formula & space group & method & result \\
\hline
magnesium rhodium phosphide (MgRh$_{6}$P$_{4}$) & P-6m2 & r²SCAN & absorptive part of the interband relative permittivity at 0.5 eV 40; absorptive part of the interband relative permittivity at 0.75 eV 34; absorptive part of the interband relative permittivity at 1 eV 26; absorptive part of the interband relative permittivity at 1.25 eV 24; absorptive part of the interband relative permittivity at 1.5 eV 17; absorptive part of the interband relative permittivity at 2 eV 18 \\
cobalt selenide (CoSe$_{5}$) & P2/m & r²SCAN & absorptive part of the interband relative permittivity at 0.5 eV 31; absorptive part of the interband relative permittivity at 0.75 eV 14; absorptive part of the interband relative permittivity at 1 eV 12; absorptive part of the interband relative permittivity at 1.25 eV 15; absorptive part of the interband relative permittivity at 1.5 eV 25; absorptive part of the interband relative permittivity at 2 eV 22 \\
lanthanum cobalt silicide (LaCoSi$_{3}$) & I4mm & r²SCAN & absorptive part of the interband relative permittivity at 0.5 eV 40; absorptive part of the interband relative permittivity at 0.75 eV 30; absorptive part of the interband relative permittivity at 1 eV 19; absorptive part of the interband relative permittivity at 1.25 eV 34; absorptive part of the interband relative permittivity at 1.5 eV 32; absorptive part of the interband relative permittivity at 2 eV 25 \\
calcium rhodium germanide (CaRh$_{2}$Ge$_{2}$) & P4/nmm & r²SCAN & absorptive part of the interband relative permittivity at 3 eV 7.8; absorptive part of the interband relative permittivity at 5 eV 6.2 \\
Eu-Ga-Sn compound EuGaSn & P6$_{3}$/mmc & r²SCAN & absorptive part of the interband relative permittivity at 0.5 eV 18; absorptive part of the interband relative permittivity at 0.75 eV 20; absorptive part of the interband relative permittivity at 1 eV 17; absorptive part of the interband relative permittivity at 1.25 eV 17; absorptive part of the interband relative permittivity at 1.5 eV 21; absorptive part of the interband relative permittivity at 2 eV 24 \\
Cu-Ag-Sn compound CuAgSn & Immm & r²SCAN & absorptive part of the interband relative permittivity at 3 eV 9.1; absorptive part of the interband relative permittivity at 5 eV 4.9 \\
yttrium iridium phosphide (Y$_{2}$Ir$_{5}$P$_{2}$) & P4/mmm & r²SCAN & absorptive part of the interband relative permittivity at 3 eV 17; absorptive part of the interband relative permittivity at 5 eV 9.0 \\
Ba2Zn4GaAl3 & P-4m2 & r²SCAN & absorptive part of the interband relative permittivity at 3 eV 14; absorptive part of the interband relative permittivity at 5 eV 4.7 \\
Mg-Pd-Au compound MgPd$_{2}$Au$_{8}$ & Immm & r²SCAN & absorptive part of the interband relative permittivity at 0.5 eV 61; absorptive part of the interband relative permittivity at 0.75 eV 31; absorptive part of the interband relative permittivity at 1 eV 24; absorptive part of the interband relative permittivity at 1.25 eV 16; absorptive part of the interband relative permittivity at 1.5 eV 13; absorptive part of the interband relative permittivity at 2 eV 12 \\
ordered Zr$_{0.5}$Ti$_{0.5}$Co & Fm-3m & r²SCAN & absorptive part of the interband relative permittivity at 0.5 eV 24; absorptive part of the interband relative permittivity at 0.75 eV 22; absorptive part of the interband relative permittivity at 1 eV 16; absorptive part of the interband relative permittivity at 1.25 eV 13; absorptive part of the interband relative permittivity at 1.5 eV 16; absorptive part of the interband relative permittivity at 2 eV 19 \\
Zr2RhPt & Amm2 & r²SCAN & absorptive part of the interband relative permittivity at 0.5 eV 63; absorptive part of the interband relative permittivity at 0.75 eV 45; absorptive part of the interband relative permittivity at 1 eV 35; absorptive part of the interband relative permittivity at 1.25 eV 29; absorptive part of the interband relative permittivity at 1.5 eV 23; absorptive part of the interband relative permittivity at 2 eV 20 \\
Nb11Ru & Immm & r²SCAN & absorptive part of the interband relative permittivity at 3 eV 19; absorptive part of the interband relative permittivity at 5 eV 19 \\